A Ga atom (bonded to 5 O at 1.83 to 2.06 Å) in InGaZnO₄ (amorphous) (no defects, quench #3) was studied in LAK on r²SCAN geometries (remark: such values missed their lab check; a learned potential made the glass), where its ⁷¹Ga NMR quadrupolar coupling parameter C_Q equals -21.4 MHz.
Within rev-vdW-DF2//r²SCAN+rVV10, NO adsorbed on α-cristobalite SiO2(101) with 4.9 single silanols per nm² (coverage 0.61 per nm², intact) (remark: the same calculation in r2SCAN+rVV10 missed its lab check) is found to have an E_ads (negative for stable adsorption) of -0.18 eV.
Within r²SCAN, the Σ17 [001](410) STGB of an fcc aluminum bicrystal is found to have a largest interstitial site radius, taken to the nearest atomic centre rather than the atom's surface of 2.30 Å.
Trichloro(cyclopentadienyl)hafnium adsorbed on a full inhibitor layer of bis(dimethylamino)dimethylsilane (bound by SiMe2(NMe2)2 → SiC4H12N* + C2H6N*; 1.3 per nm²), less one molecule per cell, on bare W(110) (1.48 nm² cell) was studied in transition-state theory on optB88-vdW//r²SCAN+rVV10 (remark: not checked against measurements; the inhibitors move aside, over an unknown barrier; with estimated vibrations), where its Arrhenius activation energy Ea,des for desorption of the intact molecule, T = 250 °C equals 1.86 eV, its log10 of the rate constant for non-dissociative desorption in s⁻¹ at 150 °C equals -3.6, its log10 of the rate constant for non-dissociative desorption in s⁻¹ at 250 °C equals 0.7 and its log10 of the rate constant for non-dissociative desorption in s⁻¹ at 350 °C equals 3.6.
An ordered monolayer of the carboxylic acid C19H38O2 (R-COOH → RCOO* + H*, R = octadecyl, H* on a surface anion) on bare α-Al2O3(0001) (5.11 molecules per nm², 1 per cell) was studied in BEEF-vdW on rev-vdW-DF2 geometries (remark: this kind of calculation missed its lab check; such changes were mostly too negative), where its work function shift ΔΦ on coating (vacuum-level step, excluding band bending) equals -0.33 eV.
the second transition state in the aqueous cleavage of the Si-O bond of Si(C2H5)(OH)2-OSiH3 (a cluster model of a low-k film or a silane's monolayer) by HF (3 further explicit waters, etchant at 1 mol/L, associative path; at this point: H transfer) was studied in B3LYP-D4/C-PCM, where its Si–O distance to the leaving group equals 1.883 Å and its magnitude of the imaginary wavenumber equals 540 cm-1.
Within r²SCAN+rVV10, an unsupported 6-cation-layer (010) slab cleaved from ferroelectric o-HfO₂ (Pca21) (polar c axis, coverage of 3 H₂O per 26 Å² on each face) (remark: not checked against measurements; some molecules are loosely bound and turn easily; sensitive to the arrangement of H) is found to have a cation interlayer distance d_1,2, counted from the higher-vacuum-level face of 2.291 Å, a cation interlayer distance d_2,3, counted from the higher-vacuum-level face of 2.686 Å, a cation interlayer distance d_3,4, counted from the higher-vacuum-level face of 2.321 Å, a cation interlayer distance d_4,5, counted from the higher-vacuum-level face of 2.686 Å and a cation interlayer distance d_5,6, counted from the higher-vacuum-level face of 2.291 Å.
the formation of the TaF₃⁺/H⁻ ion pair in electron collisions with free TaHF₃ molecules was studied in ωB97M-V//ωB97X-D3(BJ) (remark: not checked against measurements), where its thermodynamic threshold energy at 0 K equals 10.09 eV.
Within DD-PBE0 on HSE06 geometries, zirconium-site copper in monoclinic zirconium dioxide (charge 0, spin 1/2, about C1 symmetry, nucleus: O with 3 Zr at 2.07 to 2.18 Å, 2.67 Å from the atom with the most spin) is found to have an isotropic ¹⁷O HFCC of -5.39 MHz, a uniaxial hyperfine constant b of the oxygen-17 nucleus (A∥ = a + 2b) of -5.34 MHz, a CQ(¹⁷O) of 1.03 MHz and a N↑ − N↓ in the atom's Voronoi cell of 0.029 electrons.
Within HSE06 on r²SCAN geometries, cleavage along a (111) plane doped with Zn at Si sites in silicon in Fd3̄m (1.95 Zn atoms/nm² (1 per 4 primitive surface cells), charge-neutral supercell, cleaved between atomic layers 2.36 Å apart) (remark: not checked against measurements; may depend on the slab's thickness; less certain, as the guest may lift the face's reconstruction) is found to have a change in relaxed ideal work of fracture per Zn atom (energy at the new surface minus that in the bulk, negative if embrittling) of -2.08 eV, a relative shift of the relaxed separation work from the pure-crystal value of -21.3 % and an ideal work of separation to form two relaxed surfaces of 2.41 J/m^2.
Within PBE0-D3(BJ), gaseous [Sc(SMe)3]2 is found to have a shortest Sc-S distance, centre to ligand of 2.366 Å, a longest center-to-ligand Sc-S distance of 2.633 Å, an IAO atomic charge at the Sc center of 1.02 e, an atoms-in-molecules (AIM) charge of the central Sc atom of 1.84 e and a through-space distance between the two central atoms of 2.908 Å.
Within ωB97M-V//ωB97X-D3(BJ), the gas-phase ion-pair formation e⁻ + TeMe(NCO) → TeMe⁺ + NCO⁻ + e⁻ (remark: not checked against measurements) is found to have a thermodynamic threshold energy at 0 K of 7.39 eV.
Within harmonic transition-state theory on rev-vdW-DF2, the dissociation of adsorbed NH₂N into adsorbed NHN and H on Mo(111) (remark: this method missed its lab check on barriers) is found to have a log10(kf/s⁻¹) at 200 °C of 6.3, a log10(kf/s⁻¹) at 300 °C of 7.6, a log10(kf/s⁻¹) at 400 °C of 8.5 and a lg(k_rev/s⁻¹) at 300 °C, site-normalised, unit coverages of 2.8.
the electron-attachment-induced fragmentation of vapor-phase HOF into OF⁻ and neutral H was studied in B2GP-PLYP-D3(BJ)//ωB97X-D3(BJ) (remark: not checked against measurements), where its thermodynamic threshold energy at 0 K equals 1.89 eV.
Interstitial Cu in alpha-Ga2O3 in R-3c was studied in r²SCAN with HSE06 band edges (remark: a lower state may be missing; less sure for a partly filled d or f shell; an unsure finite-size correction; the host's gap may be too narrow), where its transition level ε(3+/2+) measured from the VBM equals 1.48 eV and its transition level ε(3+/2+) measured down from the CBM equals 3.16 eV.
C₂H₂* ⟶ CHC* + H* at the Si-terminated (011) facet of RhSi (MnP structure type, lattice constants b < a < c) was studied in RPBE//rev-vdW-DF2, where its activation energy (Ea) relative to the adsorbed reactant state equals 1.42 eV and its TS energy vs. gas-phase reactant equals -0.20 eV.
gaseous cod (name: 1,5-cyclooctadiene) was studied in r²SCAN-D4//ωB97X-D3(BJ) (remark: this method's mean absolute error is over its lab check's limit), where its IE_v equals 8.43 eV.
A surface Ge atom (bonded to Si and 3 Ge; 1.5 Å below the surface's top heavy atom; one of 3 alike) of bare Si0.5Ge0.5(100), with buckled dimers (p(2×2)) was studied in r²SCAN ΔSCF on r²SCAN+rVV10 geometries (remark: one random arrangement of the alloy; a 3p hole stands in for the 3d one), where its Ge 3d5/2 binding energy (referenced to the vacuum level, calibrated to one measured line) equals 33.81 eV, its binding energy offset of the germanium 3d5/2 photoemission peak from the substrate's own peak equals -0.11 eV, its ΔBE_initial(Ge 3d5/2) vs. substrate peak equals -0.04 eV and its final-state contribution to the Ge 3d5/2 core-level shift relative to the substrate peak equals -0.07 eV.
A Zn atom (neighbours O at 1.87, 1.95 and 1.96 Å; nearest metal Ga at 2.98 Å; 1.88 Å from the defect) at an O vacancy (charge +1; the missing O was bonded to 2 Ga and 1 Zn; nearest metals Ga at 1.9 Å, Zn at 1.9 Å, Ga at 1.9 Å, Ga at 3.1 Å and Ga at 3.3 Å) in amorphous 1:2:1 indium-gallium-zinc oxide was studied in LAK on r²SCAN geometries (remark: not checked against measurements; a learned potential made the glass; the structure isn't a minimum in HSE06; the isotropic part lacks core polarization; this form is never the stable one in HSE06), where its isotropic value of the ⁶⁷Zn hyperfine A tensor equals 21.0 MHz, its ⁶⁷Zn hyperfine principal value (smallest in magnitude) equals 13.8 MHz, its principal ⁶⁷Zn hyperfine coupling constant of intermediate magnitude equals 15.9 MHz and its zinc-67 principal hyperfine parameter A of largest magnitude equals 33.3 MHz.
An O atom (bonded to 2 In, 1 Ga and 1 Zn; 3.49 Å from the defect) at an O vacancy (charge +2; the missing O was bonded to 2 Ga and 1 Zn; nearest metals Zn at 2.0 Å, Ga at 2.2 Å, Ga at 2.3 Å, Ga at 2.5 Å and Ga at 3.3 Å) in amorphous 2:1:1 indium-gallium-zinc oxide was studied in r²SCAN (remark: not checked against measurements; a learned potential made the glass; without the cell's charged background, about 0.2 eV higher per unit of positive charge; with the core hole its sign may differ), where its O 1s binding energy shift in the initial-state approximation, relative to the O mean in the pristine film equals 0.35 eV and its O 1s binding energy shift without final-state effects, relative to the same atom in the absence of the defect equals 0.23 eV.
Within r²SCAN molecular dynamics, a recoil event initiated on the nitrogen sublattice of silicon nitride (182-atom β-Si₃N₄ cell at 0 K, struck atom outside the threefold axes with 3 bonds to Si, momentum tilted approx. 3° from [112̄0] and 60° from the direction of a bonded neighbour, N atom at forward distance 2.5 Å and lateral offset 1.4 Å) (remark: not checked against measurements) is found to have a threshold displacement energy for any permanent damage of 23.7 eV and a TDE for Frenkel pair production (PKA or any other atom) of 23.7 eV.
Within RPBE on rev-vdW-DF2 geometries, single Bi atom on freestanding monolayer 1H-TaS₂ with an O_S substitutional defect in the upper face (remark: the same calculation in r2SCAN+rVV10 missed its lab check; a site away from the opening is lower) is found to have an Eb at the lowest-energy site, relative to the free atom (positive = bound) of 1.46 eV and a lowest-energy-site energy with respect to an adatom on the pristine monolayer of -0.02 eV.
L11 PtCu in R3̄m was studied in r²SCAN + SOC (remark: not checked against measurements), where its (ħω_p,a)² equals 54.4 eV² and its squared Drude plasma frequency (ħω_p)² along c equals 19.8 eV².
the reaction Rh(hfac)(CO)2* + O* → Rh(CF3C(O)CC(CF3)O)(CO)2* + OH* on Rh(211) (hfac: hexafluoroacetylacetonate) was studied in RPBE//rev-vdW-DF2, where its ETS − EIS, with the reactants adsorbed separately as the initial state equals 2.67 eV.